r2SCAN predicts that Ni$_4$InSn$_6$ (space group I$\bar{4}$2m, no. 121) has a mean Bader charge (Ni) of -0.38 e, a mean Bader charge (In) of 0.25 e and a mean Bader charge (Sn) of 0.21 e.
r2SCAN gives Ca2Mg6Ge3 (space group P-62m) a plasma frequency of 2.55 eV, a rms Fermi velocity of 4.61 ×10⁵ m/s, a resistivity times mean free path of 36.8 ×10⁻¹⁶ Ω m², a lowest plasma frequency of 1.92 eV, a highest plasma frequency of 3.50 eV and a resistivity times mean free path along best axis of 20.9 ×10⁻¹⁶ Ω m².